Compound & Symmetry & Case & expt. & Method & Remark & Result \\
\hline
Ba$_{4}$Sc$_{3}$TcO$_{12}$ & Cmmm & - & - & DFT-r2SCAN & - & mass density 5.75 g/cm3; decomposition energy (negative if stable) -53 meV per atom; cohesive energy 6.13 eV/atom \\
(10$\bar{1}$2) Y$_{5}$Ge$_{3}$C surface & P6$_{3}$/mcm & - & - & DFT-r2SCAN & - & surface formation energy 1.1 J/m^2 \\
LuZr$_{2}$As$_{3}$ & R$\bar{3}$m & - & - & DFT-r2SCAN & - & E$_{form}$ -1.4 eV/atom \\
Na$_{5}$SbO$_{5}$ & C2/c & element: Na & - & DFT-r2SCAN & - & binding energy E$_{b}$ of the least strongly bound sodium atom 3.48 eV; deinsertion voltage for the most easily removed sodium atom 3.48 V; volume occupied by the most loosely bound sodium atom -2.6 Å³; change in total magnetization of the cell upon extraction of one sodium atom 1 Bohr magnetons; voltage for removal of the first Na atom 3.48 V \\
Li2Mg3ZrO6 & C2/m & - & - & DFT-HSE06 & - & E$_{form}$ -2.8 eV/atom \\
(301) Co$_{5}$Pt$_{4}$ surface & I4/mmm & - & - & DFT-r2SCAN & - & surface formation energy 1.9 J/m^2 \\
Sr2Ag2SeSF2 & Pmma & - & - & DD-RSH-CAM with spin-orbit coupling & - & calculated electronic band gap 2.9 eV \\
SnCaN2 & Pna21, No. 33 & - & - & r2SCAN+rVV10 & - & magnetic moment per atom 0.0 Bohr magnetons per atom \\
CdCN$_{2}$ & R$\bar{3}$m & - & - & DFT-HSE06 & - & calculated E$_{g}$ (direct) 3.75 eV; bandgap calculated with spin–orbit coupling (SOC) 3.62 eV \\
SiC & Pnma & gap: HSE06, wavelength: 589, thickness: 500 & SiC (phase not stated): electronic permittivity 6.7 (approximate) & r2SCAN with independent particles and HSE06's gap & - & polarization anisotropy of the absorption onset 0.09 eV; α(589 nm) 0.00 per μm; theoretical maximum solar cell efficiency for a film 500 nm thick 0.1 %; ε$_{∞}$ (IPA) 6.25; Abbe value 30.4 \\
Be$_{2}$GaSi$_{2}$N$_{5}$ & P2$_{1}$ & - & - & DFT-HSE06 & - & calculated electronic band gap 6.2 eV \\
K$_{2}$CeO$_{3}$ & C2/m & - & - & DFT-r2SCAN & - & mass density 4.21 g/cm3; decomposition energy (negative if stable) -122 meV per atom; cohesive energy 5.01 eV/atom \\
CdO & F-43m & - & - & r2SCAN+rVV10 & - & magnetic moment per atom 0.0 Bohr magnetons per atom \\
(100) TaMnAl surface & Cmcm & - & - & DFT-r2SCAN & - & work function φ 4.1 eV \\
MgAl$_{2}$O$_{4}$ spinel & Fd$\bar{3}$m & - & - & DFT-HSE06 & - & calculated electronic band gap 7.2 eV \\
Pb5Cd3S8 & R-3m & - & - & r2SCAN+rVV10 & - & calculated electronic band gap 0.2 eV \\
LaPd$_{3}$Al$_{2}$ & P6/mmm & - & - & DFT-r2SCAN & - & compression modulus 124 GPa \\
Nb$_{4}$VS$_{4}$ & C2/m & - & - & DFT-PBEsol & - & magnetic moment per atom 0.0 Bohr magnetons per atom \\
RbLiMg2I6 & P-31m & - & - & r2SCAN+rVV10 & - & E$_{form}$ -1.3 eV/atom \\
Ag$_{15}$B$_{16}$AtO$_{32}$ & P1 & - & - & r2SCANh & - & E$_{form}$ -1.6 eV/atom \\
(11$\bar{2}$) Sr$_{16}$Ge$_{3}$As$_{2}$Te$_{7}$ surface & P1 & - & - & r2SCAN+rVV10 & perhaps lowered by a distortion & surface formation energy 0.7 J/m^2 \\
AlAsO$_{3}$ & P6$_{3}$22 & - & - & r2SCAN+rVV10 & - & mass density 4.04 g/cm3; decomposition energy (negative if stable) 0 meV per atom; cohesive energy 5.41 eV/atom \\
CsPd$_{2}$Rh$_{2}$O$_{8}$ & P4$_{2}$/m & - & - & DFT-r2SCAN & - & shear elastic modulus 36 GPa; E 100 GPa \\
CdAl$_{2}$O$_{4}$ & Pnma & start: HSE06 & - & G0W0@HSE06 with spin-orbit coupling & - & calculated electronic band gap 5.7 eV \\
Be$_{3}$SeS$_{2}$ & Pmc2$_{1}$ & - & - & DFT-HSE06 & - & E$_{form}$ -1.1 eV/atom \\
BaPbScTaO$_{6}$ & R3m & - & - & DFT-r2SCAN & - & ε$_{∞}$ (r2SCAN) 5.08 \\
ZrTaN3 & Pnma & - & - & DFT-HSE06 & - & mean atomic volume 11 A^3/atom \\
Nb4N5 & P-4m2 & (001) surface & - & the study of adsorption in HSE06 (starting from r2SCAN's structures) & - & H adsorption energy (HSE06) -1.45 eV \\
Zn3SeS2 & Imm2 & - & - & DFT-r2SCAN & - & mean atomic volume 21 A^3/atom \\
Pd$_{2}$B & Pnnm & - & density 9.93 g/cm³ (orthorhombic, theoretical density from lattice) & DFT-r2SCAN & - & mass density 9.76 g/cm3; decomposition energy (negative if stable) -32 meV per atom; cohesive energy 5.07 eV/atom; density of states at the Fermi energy 0.26 per eV per atom \\
Na2Pd5AlI2Cl2 & I4/mmm & - & - & r2SCAN+rVV10 & the magnetic order is undecided & maximum local moment m$_{max}$ 0.22 Bohr magnetons; μ$_{0M}$ 0.05 T; absolute value of the spin polarization at E$_{F}$ 72 %; E(lowest non-FM order) − E(FM) -0.1 meV per magnetic atom \\
ThAl$_{4}$C$_{4}$ & I4/m & - & - & r2SCAN+rVV10 & - & compression modulus 174 GPa \\